First-principles data

## Mg4Co2In5 in P2/m, no. 10
r2SCAN results
elastic constant C44: 26.0 GPa
elastic constant C55: 22.1 GPa
elastic constant C66: 24.3 GPa
elastic constant C15: -12.9 GPa
elastic constant C25: 2.6 GPa
elastic constant C35: 4.6 GPa

## Na4Fe2O5 in P21/c
r2SCAN+U results
elastic constant C44: 29.8 GPa
elastic constant C55: 34.8 GPa
elastic constant C66: 38.1 GPa
elastic constant C15: 6.2 GPa
elastic constant C25: -8.4 GPa
elastic constant C35: 13.4 GPa

## Ba2BiMgS5 in Cmc21, no. 36
r2SCAN+rVV10 results
elastic constant C11: 86.7 GPa
elastic constant C12: 31.2 GPa
elastic constant C13: 39.7 GPa
elastic constant C22: 61.6 GPa
elastic constant C23: 34.1 GPa
elastic constant C33: 51.5 GPa

## La5Pd2Al in I4/mcm
r2SCAN results
elastic constant C11: 66.6 GPa
elastic constant C12: 44.1 GPa
elastic constant C13: 35.5 GPa
elastic constant C33: 60.0 GPa
elastic constant C44: 12.4 GPa
elastic constant C66: 17.8 GPa